Simulation summary

* LaPt4Ge12 in Im-3, no. 204: r²SCAN magnetization M 0.00 μ_B/atom
* BaMgHF3 in Cmc21: r2SCAN+rVV10, for one domain at 0 K abs(d33) 10.2 pC/N
* SrMg2As2 in P-3m1, no. 164: HSE theoretical minimum direct band gap 2.39 eV
* Ho2AlSn2 in P4/mbm, no. 127: r²SCAN (remark: 4f levels left out) theoretical energy gap 0.00 eV
* YIr4Cd in F-43m, no. 216: r²SCAN atomic volume 17.3 A^3/atom
* La2Cu2Cl in P-6m2, no. 187: GGA-PBEsol electron-phonon resistivity at 300 K 120.3 uOhm cm
* H2O (dihydrogen monoxide) in I41md, no. 109, gap: G0W0: the Bethe-Salpeter equation (on r2SCAN's bands) BSE binding energy of the lowest singlet exciton 2.103 eV, first bright exciton energy above S1 0.000 meV, total oscillator strength f_tot of the first bright exciton 4.21 per nm³
* infinite-layer SrFeO2: r2SCANh r²SCANh bandgap Eg 1.38 eV, r²SCANh direct–fundamental gap difference 0.42 eV
* NaCa2SiN3 in C2/m, no. 12: r²SCAN energy relative to competing phases 4 meV per atom
* Li2MoO4 (lithium orthomolybdate) in C2/c, no. 15: r2SCAN+rVV10 minimum optical phonon frequency at q = 0 100 cm^-1, highest phonon frequency at Γ with the non-analytical term correction 966 cm^-1
* NaSrAu2P2 in P-3m1: GGA-PBEsol formation energy -0.65 eV per atom
* Y3Be2Si4 in P-62m: r²SCAN formation energy -0.74 eV per atom
* CsPH2 in Amm2: HSE06, on the structure from r2SCAN+rVV10 high-frequency dielectric constant (HSE06) 3.60
* ordered GaI0.5Br0.5 in P-1, no. 2: an optimally tuned hybrid with spin-orbit coupling theoretical energy gap 1.62 eV
* BaBiCuS3 in Cmcm, no. 63: HSE theoretical minimum direct band gap 2.26 eV
* LiZnGa in P-6m2, no. 187: r²SCAN formation energy -0.24 eV per atom
* YSBr in Pnma, no. 62: r²SCAN atomic volume 25.7 A^3/atom
* Sc7Ru6N2 in I4/mmm, no. 139: r2SCAN+rVV10 theoretical density 7.10 g/cm^3, energy relative to competing phases 132 meV per atom, cohesive energy per atom 6.12 eV per atom, D(EF) 0.68 per eV per atom
* LiSrN in R3m: HSE theoretical minimum direct band gap 2.49 eV
* 6R-lead diiodide in R-3m, no. 166, carriers: electrons: PBEsol, with HSE06's band energies electron mobility μe along the most favorable axis, from full electron–phonon matrix elements 48 cm²/(V s), basal-plane electron mobility 48 cm²/(V s), electron mobility μn parallel to c (tetragonal, trigonal or hexagonal symmetry) 19 cm²/(V s), n-type weighted mobility μn(md*/m0)^(3/2) 18 cm²/(V s), electron momentum relaxation time 10 fs, thermopower magnitude at an electron density of 10¹⁸ cm⁻³ from the same model 410 uV/K
* RbTlCl2 in P4/mmm, no. 123: HSE theoretical minimum direct band gap 3.66 eV
* Mg6Ir7Al16 in Fm-3m: r²SCAN flat-surface solar absorptance 41 %, plasmonic figure of merit −ε′/ε″ at 633 nm 0.19, reflectance (633 nm) 51 %, visible light transmittance of a film 10 nm thick 32 %, variation of reflectance R with polarisation at 633 nm 0 points, ωp,mid/ωp,max (principal values) 1
* Ba2(OH)3I in P-62m, no. 189: r2SCAN+rVV10 minimum optical phonon frequency at q = 0 52 cm^-1, highest phonon frequency at Γ with the non-analytical term correction 3649 cm^-1, mean polar phonon frequency 75 cm^-1
* D022 tantalum trialuminide: phonons alone in PBEsol, at 300 K electron mean free path λ (300 K) 30.8 nm